Calculated properties

hybrid DFT (HSE06) predicts that V_O near the a-Al$_{2}$O$_{3}$/a-SiO$_{2}$ interface (at a depth of 2.1 Å in amorphous Al$_{2}$O$_{3}$ from interface 2, 3-fold coordinated by Al) (remark: one site in one model; a metastable level; includes a wider rearrangement of the stack; not converged with the cell's size; a lower structure may be missing; this method missed its lab check) has a transition level above valence band of amorphous Al2O3 (+2/+1) of 3.72 eV, a transition level below conduction band of amorphous Al2O3 (+2/+1) of 1.72 eV, a transition level above valence band of amorphous SiO2 (+2/+1) of 4.20 eV and a transition level below conduction band of amorphous SiO2 (+2/+1) of 3.27 eV.